{"formula": "RhAu8", "sg": "I4/mmm", "xc": "PET-OMat-S (machine-learned potential)", "shear modulus (Hill average) [GPa]": 17.39, "Young's modulus (Hill average) [GPa]": 50.16, "elastic constant C11 [GPa]": 174.9, "elastic constant C12 [GPa]": 121.2, "elastic constant C13 [GPa]": 139.5, "elastic constant C33 [GPa]": 155.8}